Simulation summary

Fe1 V1 W1 (#129) was studied in r2SCAN meta-GGA, where its site-resolved magnetic moment (V) equals -0.98 μB, its site-resolved magnetic moment (W) equals 0.16 μB and its site-resolved magnetic moment (Fe) equals 2.69 μB.
Within r2SCAN+U, Cd1 Co1 O6 Pu1 (#163) is found to have a shortest Co–O bond length of 1.91 Å, a shortest Pu–O bond length of 2.01 Å and a shortest Cd–O bond length of 2.29 Å.